DFT results

Calculations on NaPbMnBr5 (space group C2/c) with r2SCAN+U+rVV10 shifted to the HSE06 gap yield a refractive index n for 589 nm light polarised at 56° to the c axis of 1.98, an index of refraction for b-polarized light (589 nm) of 1.98 and a principal refractive index at 589 nm (31° from a) of 2.00.